Calculated properties

formula	symmetry	functional	result
Cu5Ge	C2/m, #12	r²SCAN	field gradient Vzz (Ge) -1.50 ×10²¹ V/m²; field gradient's asymmetry (Ge) 0.50; quadrupole coupling size (Ge) 7.13 MHz; highest NQR line (Ge) 1.16 MHz
Nd2NiO4	P4_2/ncm, #138	r²SCAN+U	field gradient Vzz (Ni) 9.91 ×10²¹ V/m²; field gradient's asymmetry (Ni) 0.12; quadrupole coupling size (Ni) 38.8 MHz; highest NQR line (Ni) 19.5 MHz
BaCoO5Sb	C2/c, #15	r²SCAN+U	field gradient Vzz (Ba) 19.6 ×10²¹ V/m²; field gradient's asymmetry (Ba) 0.03; quadrupole coupling size (Ba) 112 MHz; highest NQR line (Ba) 55.8 MHz; field gradient Vzz (Co) -15.0 ×10²¹ V/m²; field gradient's asymmetry (Co) 0.59
ClNaO2Se	P2_1/m, #11	r²SCAN	field gradient Vzz (Na) 0.46 ×10²¹ V/m²; field gradient's asymmetry (Na) 0.19; quadrupole coupling size (Na) 1.15 MHz; highest NQR line (Na) 0.578 MHz; field gradient Vzz (Se) -41.0 ×10²¹ V/m²; field gradient's asymmetry (Se) 0.51
NbFeSn2	I4mm	r²SCAN	field gradient Vzz (Nb) 5.89 ×10²¹ V/m²; field gradient's asymmetry (Nb) 0.45; quadrupole coupling size (Nb) 45.6 MHz; highest NQR line (Nb) 7.46 MHz; field gradient Vzz (Fe) -0.62 ×10²¹ V/m²; field gradient's asymmetry (Fe) 0.22
Ag2Ga2In	P6_3/mmc, #194	r²SCAN	field gradient Vzz (Ag) -5.98 ×10²¹ V/m²; field gradient's asymmetry (Ag) 0.00; field gradient Vzz (In) 8.27 ×10²¹ V/m²; field gradient's asymmetry (In) 0.00; quadrupole coupling size (In) 154 MHz; highest NQR line (In) 25.7 MHz
Cu9MgY2	R-3m, #166	r²SCAN	field gradient Vzz (Mg) 0.66 ×10²¹ V/m²; field gradient's asymmetry (Mg) 0.00; quadrupole coupling size (Mg) 3.15 MHz; highest NQR line (Mg) 0.946 MHz
Br6HfK2	P2_1/c, #14	r²SCAN+rVV10	field gradient Vzz (K) -0.49 ×10²¹ V/m²; field gradient's asymmetry (K) 0.92; quadrupole coupling size (K) 0.720 MHz; highest NQR line (K) 0.408 MHz; field gradient Vzz (Hf) -2.03 ×10²¹ V/m²; field gradient's asymmetry (Hf) 0.64